Computed values

G₀W₀@r2SCAN (with r2SCAN's spin-orbit coupling added) run on Cs2NaSbCl6 double perovskite finished: computed smallest direct gap from G0W0 with spin-orbit coupling = 5.27 eV, smallest vertical gap minus band gap by single-shot GW including spin-orbit effects = 0.21 eV
G₀W₀@r2SCAN (with r2SCAN's spin-orbit coupling added) run on Zn2ScSbO6 (R3) finished: computed smallest direct gap from G0W0 with spin-orbit coupling = 4.97 eV, smallest vertical gap minus band gap by single-shot GW including spin-orbit effects = 0.02 eV
G₀W₀@r2SCAN (with r2SCAN's spin-orbit coupling added) run on LiSbP2Se6 (P-31c) finished: computed smallest direct gap from G0W0 with spin-orbit coupling = 2.17 eV, smallest vertical gap minus band gap by single-shot GW including spin-orbit effects = 0.18 eV
G₀W₀@r2SCAN (with r2SCAN's spin-orbit coupling added) run on Hg2GeF6 (R3m) finished: computed smallest direct gap from G0W0 with spin-orbit coupling = 4.51 eV, smallest vertical gap minus band gap by single-shot GW including spin-orbit effects = 0.39 eV
G₀W₀@r2SCAN (with r2SCAN's spin-orbit coupling added) run on GeSiHI (P3m1) finished: computed smallest direct gap from G0W0 with spin-orbit coupling = 1.89 eV, smallest vertical gap minus band gap by single-shot GW including spin-orbit effects = 0.00 eV
G₀W₀@r2SCAN (with r2SCAN's spin-orbit coupling added) run on CaSi2H4I2 (C2/m) finished: computed smallest direct gap from G0W0 with spin-orbit coupling = 4.81 eV, smallest vertical gap minus band gap by single-shot GW including spin-orbit effects = 0.41 eV
G₀W₀@r2SCAN (with r2SCAN's spin-orbit coupling added) run on double perovskite Ca2ScNbO6 finished: computed smallest direct gap from G0W0 with spin-orbit coupling = 5.42 eV, smallest vertical gap minus band gap by single-shot GW including spin-orbit effects = 0.00 eV
G₀W₀@r2SCAN (with r2SCAN's spin-orbit coupling added) run on Ga3I2Br (Cm) finished: computed smallest direct gap from G0W0 with spin-orbit coupling = 1.46 eV, smallest vertical gap minus band gap by single-shot GW including spin-orbit effects = 0.00 eV
G₀W₀@r2SCAN (with r2SCAN's spin-orbit coupling added) run on LiScSe2 (Fd-3m) finished: computed smallest direct gap from G0W0 with spin-orbit coupling = 2.37 eV, smallest vertical gap minus band gap by single-shot GW including spin-orbit effects = 0.00 eV
G₀W₀@r2SCAN (with r2SCAN's spin-orbit coupling added) run on NaBa2NH2 (R-3m) finished: computed smallest direct gap from G0W0 with spin-orbit coupling = 2.75 eV, smallest vertical gap minus band gap by single-shot GW including spin-orbit effects = 0.00 eV
G₀W₀@r2SCAN (with r2SCAN's spin-orbit coupling added) run on NaLi2Sb (Fm-3m) finished: computed smallest direct gap from G0W0 with spin-orbit coupling = 2.80 eV, smallest vertical gap minus band gap by single-shot GW including spin-orbit effects = 1.18 eV
G₀W₀@r2SCAN (with r2SCAN's spin-orbit coupling added) run on Ba2(NO3)(OH)3 (P-62m) finished: computed smallest direct gap from G0W0 with spin-orbit coupling = 6.49 eV, smallest vertical gap minus band gap by single-shot GW including spin-orbit effects = 0.00 eV
G₀W₀@r2SCAN (with r2SCAN's spin-orbit coupling added) run on CsOH (Cmc2_1) finished: computed smallest direct gap from G0W0 with spin-orbit coupling = 6.77 eV, smallest vertical gap minus band gap by single-shot GW including spin-orbit effects = 0.04 eV
G₀W₀@r2SCAN run on V2O5 (Pna21) finished: computed smallest direct gap from G0W0 with spin-orbit coupling = 2.97 eV, smallest vertical gap minus band gap by single-shot GW including spin-orbit effects = 0.11 eV
G₀W₀@r2SCAN (with r2SCAN's spin-orbit coupling added) run on RhTe6Cl3 (R-3c) finished: computed smallest direct gap from G0W0 with spin-orbit coupling = 1.65 eV, smallest vertical gap minus band gap by single-shot GW including spin-orbit effects = 0.12 eV
G₀W₀@r2SCAN (with r2SCAN's spin-orbit coupling added) run on Cs2LiAsO4 (Cmc2_1) finished: computed smallest direct gap from G0W0 with spin-orbit coupling = 7.28 eV, smallest vertical gap minus band gap by single-shot GW including spin-orbit effects = 0.00 eV
G₀W₀@r2SCAN (with r2SCAN's spin-orbit coupling added) run on Ba2H3I (P-3m1) finished: computed smallest direct gap from G0W0 with spin-orbit coupling = 4.46 eV, smallest vertical gap minus band gap by single-shot GW including spin-orbit effects = 0.44 eV
G₀W₀@r2SCAN run on KMgP (P4/nmm) finished: computed smallest direct gap from G0W0 with spin-orbit coupling = 3.07 eV, smallest vertical gap minus band gap by single-shot GW including spin-orbit effects = 0.04 eV
G₀W₀@r2SCAN (with r2SCAN's spin-orbit coupling added) run on ordered PbZr0.5Ti0.5O3 (P4mm) finished: computed smallest direct gap from G0W0 with spin-orbit coupling = 3.84 eV, smallest vertical gap minus band gap by single-shot GW including spin-orbit effects = 0.21 eV
G₀W₀@r2SCAN (with r2SCAN's spin-orbit coupling added) run on HgSiSe3 (P4_2/mnm) finished: computed smallest direct gap from G0W0 with spin-orbit coupling = 2.60 eV, smallest vertical gap minus band gap by single-shot GW including spin-orbit effects = 0.09 eV
G₀W₀@r2SCAN (with r2SCAN's spin-orbit coupling added) run on CaSnN2 (R-3m) finished: computed smallest direct gap from G0W0 with spin-orbit coupling = 2.84 eV, smallest vertical gap minus band gap by single-shot GW including spin-orbit effects = 0.00 eV
G₀W₀@r2SCAN (with r2SCAN's spin-orbit coupling added) run on beta-KBiP2Se6 finished: computed smallest direct gap from G0W0 with spin-orbit coupling = 2.22 eV, smallest vertical gap minus band gap by single-shot GW including spin-orbit effects = 0.06 eV
G₀W₀@r2SCAN (with r2SCAN's spin-orbit coupling added) run on CsHBr2 (I4/mcm) finished: computed smallest direct gap from G0W0 with spin-orbit coupling = 7.19 eV, smallest vertical gap minus band gap by single-shot GW including spin-orbit effects = 0.00 eV
G₀W₀@r2SCAN (with r2SCAN's spin-orbit coupling added) run on PbZrS3 (Pnma) finished: computed smallest direct gap from G0W0 with spin-orbit coupling = 1.76 eV, smallest vertical gap minus band gap by single-shot GW including spin-orbit effects = 0.18 eV